DFT results

Calculations on hexagonal HfB₂ with r2SCAN yield a bulk modulus B0 of 257 GPa. In experiments on HfB2 (P6/mmm), the bulk modulus is 222 GPa.
With r²SCAN+U, we obtain for NiP₂O₇ in #148 a bulk modulus B0 of 91 GPa.